Calculated properties

r²SCAN+rVV10 gives the reaction [C6H6N]* + MoCl5 → Cl* + [C6H6N]MoCl4 at a full inhibitor layer of aniline (bound by aniline → C6H6N* + ½ H2; 4.5 per nm²) on bare (100) face of TiN (1.78 nm² surface unit cell) (remark: not checked against measurements; in the adsorbed product the ligand only bridges to the surface; other bonds change too) a reaction energy to the adsorbed products, relative to the separated reactants of -1.51 eV.
scalar-relativistic r²SCAN gives the Tc–Sn pair (neutral atoms, isolated) (lowest-energy electronic solution found, vs. two non-interacting atoms) (remark: not checked against measurements; r2SCAN's free Tc atom has a configuration that isn't the lowest in CCSD(T)) an interaction energy ΔE$_{int}$ at 1.8 Å of 6.227 eV, an interaction energy ΔE$_{int}$ at 2 Å of 0.338 eV, an interaction energy ΔE$_{int}$ at 2.2 Å of -2.059 eV and an interaction energy ΔE$_{int}$ at 2.4 Å of -2.854 eV.
r²SCAN+rVV10 gives the reaction B-O + NH3 → B-NH2 + H-O of one molecule with one B-O bond in B-doped silica glass with B/Si = 4/15 (simulated as Si$_{30}$B$_{8}$O$_{72}$) (at one 1.37 Å bond picked for a low transition state, with the attacked B bonded to 3 O, and the leaving O to 1 B and 1 Si at an angle of 124° to the bond, with the molecule beside it, before it reacts) (remark: the glass is a bond-switching model) a leaving-group distance d(B–O_lg) at the attacked B of 1.45 angstrom, a distance of the molecule's nitrogen atom from the attacked boron atom of 1.64 angstrom, an interatomic distance between the reacting molecule's N and the migrating H of 1.03 angstrom and a leaving O–transferred H separation of 2.55 angstrom.
RPBE//r²SCAN+rVV10 gives the reaction O-H* + Ir(acac)3 → O-Ir(acac)2* + Hacac (first ligand exchange) on hydroxylated (0001) surface of α-Al$_{2}$O$_{3}$ with a bridging OH density of 15.3 nm⁻² (surface cell area 1.37 nm²) (remark: r2SCAN+rVV10 missed its lab check on barriers; a higher saddle may lie on the way; a structure isn't fully relaxed; crowded by its periodic images) a transition-state energy relative to the separated reactants of 3.48 eV.
optB88-vdW//rev-vdW-DF2 gives the reaction Mo(CH2CHCH2)Cp(CO)2* + O* → Mo(cyclo[CCHCHCHCH])(CH2CHCH2)(CO)2* + OH* on Mo(110) (remark: this method puts whole depositions too far uphill) a surface reaction energy ΔE, each adsorbate in its own cell of 0.42 eV.
RPBE//rev-vdW-DF2 gives the reaction Ti(CH3)Cp2* → TiCp2* + CH3* on Al-terminated Al3Ti(110) (remark: this method puts whole depositions too far uphill; a bond is so stretched that an adsorbate may be little more than its pieces) a surface reaction energy ΔE, each adsorbate in its own cell of 0.15 eV.
optB88-vdW//rev-vdW-DF2 predicts that CH3CH(CH)O adsorbed on Si/Ti-terminated C54-TiSi2(131) (axes a < b < c) (remark: the same calculation in rev-vdW-DF2 missed its lab check) has a formation energy referenced to gas-phase CH$_{4}$, H$_{2}$O and H$_{2}$ of 1.11 eV.
ωB97X-D3(BJ) gives gaseous InHF2⁺ (doublet, rearranged, cation of: difluorohydridoindium) a stockholder (Hirshfeld) charge on In of 1.04 e, a stockholder (Hirshfeld) charge on H of 0.30 e, a minimum Hirshfeld atomic charge q(F) of -0.26 e, a maximum F partial atomic charge (Hirshfeld) of -0.09 e, a spin population (Hirshfeld) of the indium atom of 0.79 and a spin population (Hirshfeld) of the hydrogen atom of 0.00.
ωB97M-V//PBE0-D3(BJ) gives gaseous Ir(acac)(C4H6) (C4H6: butadiene, acac: acetylacetonato) a multiplicity of the most stable spin state of 1.
RPBE ΔSCF on r²SCAN+rVV10 geometries predicts that an O atom (bonded to 2 Si of the surface) of adsorbed atomic O on bare CoSi2(111), ending in a Si-Co-Si trilayer (coverage 0.91 per nm²) (remark: not checked against measurements; a bond of the surface opens) has an O 1s binding energy shift relative to O bonded to 2 H in gas-phase H$_{2}$O, with the work function of the adsorbate-free surface added of -4.56 eV.
PBEsol gives the Σ83 (735)[11-2] symmetric tilt grain boundary in diamond-cubic Si (remark: from thin grains and few k-points, so it can be tenths of an eV off) an E$_{HOMO}$ − E$_{VBM}$,bulk of -0.10 eV and a lowest unoccupied level with respect to the bulk conduction band bottom of 0.21 eV.
B2GP-PLYP-D3(BJ)//ωB97X-D3(BJ) gives the gas-phase dissociative ionization e⁻ + B(allyl)Cl2 → B(allyl)Cl⁺ + Cl + 2 e⁻ (remark: not checked against measurements) a reaction threshold energy from thermochemistry at 0 K of 11.74 eV.